Calculations on thermal ALD Cu from Cu(hfac)(COD) with subsequent H$_{2}$O$_{2}$ exposures on Cu(111) (doses: 10 Pa for 2 s then 100 Pa for 10 s, with 5 s purges, cod: 1,5-cyclooctadiene, hfac: hexafluoroacetylacetonate) with a mean-field microkinetic model on RPBE//rev-vdW-DF2 (worse than guessing on published processes) (remark: this model missed its lab check; the precursor already loosens a ligand as it lands; the model has no sink for the precursor's carbon, so any that stays limits growth; saturation is unsure, as dense layers rebuild the surface; no growth of Cu, with solid Cu2O favoured; that may be false, as this functional puts deposition too far uphill) yield a net growth per cycle (GPC) of Cu at 200 °C of 0.00 atoms/nm² and a net growth per cycle (GPC) of Cu at 300 °C of 0.00 atoms/nm².